Computed values

compound  system  theory  remark  result
diamond (C)  substitutional Sn paired with the vacancy, charge 0, spin 1, about D3d symmetry, nucleus: C with 4 C at 1.54 to 1.55 Å, 2.41 Å from the atom with the most spin, mean of 6 alike  HSE06  -  isotropic HFCC for ¹³C 6.40 MHz; dipolar ¹³C hyperfine coupling constant T (A∥ = a_iso + 2T) 1.24 MHz; local spin population from Voronoi analysis 0.017 electrons; atomic s spin population ρs (PAW sphere) 0.002 electrons; integrated p spin density inside the atomic PAW sphere 0.012 electrons
3C-CSi  Be replacing Si, 3C polytype, charge 0, spin 1, about C2v symmetry, nucleus: C with 1 Be at 1.79 Å and 3 Si at 1.86 to 1.87 Å, 3.16 Å from the atom with the most spin, mean of 2 alike  r2SCAN on HSE06 geometries  in a test radical the isotropic part was over 25% off the all-electron value  isotropic HFCC for ¹³C 14.1 MHz; dipolar ¹³C hyperfine coupling constant T (A∥ = a_iso + 2T) 4.92 MHz